compound & symmetry & case & functional & remark & result & measured \\
\hline
SbVO$_4$ & P2$_1$/c, no. 14 & (001) facet, 7.7 Å slab & hybrid DFT (HSE06) & not the ground state & largest spin moment on one atom 1.528 μB & - \\
Pb$_2$As$_3$O$_6$Br & P2$_1$/m, no. 11 & - & DFT (r2SCAN) & - & computed widest gap near the Fermi level 3.700 eV; computed gap between filled and empty levels 3.700 eV & - \\
Mg14InSn & P4/mmm & Cd substituting for Mg (site 2 of 5), 1 in 28 & r2SCAN+SOC & - & density of states within about 0.4 eV of the Fermi level 0.373 states/eV per atom & - \\
YNiF$_5$ & C2/c, no. 15 & (100) facet, 8.1 Å slab & DFT (PBEsol) & not the ground state & electron affinity 5.98 eV & - \\
Cs3Ag3As2 & R-3m & - & DFT (r2SCAN) & - & shear modulus (Hill average) 7.79 GPa; Young's modulus (Hill average) 20.82 GPa; elastic constant C11 32.33 GPa; elastic constant C12 11.72 GPa; elastic constant C13 16.48 GPa; elastic constant C33 39.58 GPa & - \\
Ti$_4$GeC$_2$Bi & P$\bar{6}$m2, no. 187 & - & r2SCAN+SOC & doubtful: it includes the strain energy of another functional's geometry & formation energy -0.74 eV per atom & - \\
Hg$_6$SSe$_5$ & Cm, no. 8 & neutral Se vacancy (V$_{Se}$) (site 4 of 5), pure-element reservoirs, 24-atom supercell & mBEEF & doubtful: it includes the strain energy of another functional's geometry & formation energy 0.96 eV & - \\
Sc8RuCu2 & P-1 & neutral Sc vacancy (next to 1 Cu and 1 Ru), 33-atom cell & DFT (LDA) & doubtful: a label or description may not fit the structure that was computed & density of states within about 0.4 eV of the Fermi level 0.985 states/eV per atom & - \\
Si$_8$C$_7$Ge & F$\bar{4}$3m, no. 216 & neutral C on the Si site (C$_{Si}$) (4-fold site), pure-element reservoirs, 64-atom supercell & MACE-MPA-0 (machine-learned potential) & - & formation energy 4.24 eV & - \\
Rb$_2$ReCl$_6$ & Fm$\bar{3}$m, no. 225 & - & hybrid DFT (HSE06) & not the ground state & largest spin moment on one atom 2.122 μB & - \\
Sc$_4$C$_3$ & I$\bar{4}$3d, no. 220 & Au substitutional on Sc (Au$_{Sc}$), substituted fraction x = 1/16 & hybrid DFT (HSE06) & - & computed widest gap near the Fermi level 0.879 eV; computed gap between filled and empty levels 0.000 eV & - \\
Al$_4$P$_3$As & Pmm2, no. 25 & neutral As on the P site (As$_{P}$) (site 1 of 2), pure-element reservoirs, 32-atom supercell & DFT (r2SCAN) & - & formation energy 0.25 eV & - \\
ScRu2Bi & Fm-3m & (110) surface, 4.5 Å film & DFT (r2SCAN) & - & surface energy 1.40 J/m² & - \\
Ta$_5$Rh$_4$Pt & P4/mmm, no. 123 & (110) facet, 6.0 Å slab & hybrid DFT (HSE06) & - & computed band gap 0.00 eV & - \\
lanthanum copper oxytelluride & P4/nmm, no. 129 & neutral Te vacancy (V$_{Te}$), supercell of 32 atoms & DFT (r2SCAN) & - & computed widest gap near the Fermi level 1.220 eV; computed gap between filled and empty levels 1.220 eV & undoped LaCuOTe (ZrCuSiAs type, P4/nmm): band gap 2.3 eV (direct) \\
AlIr$_{2}$HfSr & I-4m2 & neutral V$_\text{Sr}$, 25-atom cell & DFT (r2SCAN) & - & mean outward shift of the defect site's first shell of neighbours -0.007 Å; largest shift of a host atom 0.102 Å & - \\